DFT results

α-cristobalite SiO2(101) with single silanols (one OH per surface Si) at 4.9 per nm², reaction Hf-O-H* + SiMe3(NMe2) → Hf-O-SiMe3* + HNMe2 (next cycle's ligand exchange; following O-H* + HfCl4 → O-HfCl3* + HCl and then O-HfCl3* + H2O → O-HfCl2(OH)* + HCl and then O-HfCl2(OH)* + H2O → O-HfCl(OH)2* + HCl and then O-HfCl(OH)2* + H2O → O-Hf(OH)3* + HCl; the grafted Hf is bonded to one O and one OH of the surface), 1.63 nm² cell by ωB97M-V//r2SCAN+rVV10 (remark: r2SCAN+rVV10 missed its lab check on barriers; the barrier may be largely the molecule's release from another site) -> activation barrier (from the adsorbed state) 0.81 eV, transition-state energy (relative to the separated reactants) -0.24 eV, reverse barrier (from the adsorbed products) 1.13 eV, overall barrier (largest rise from any state to a later one, desorption included) 0.81 eV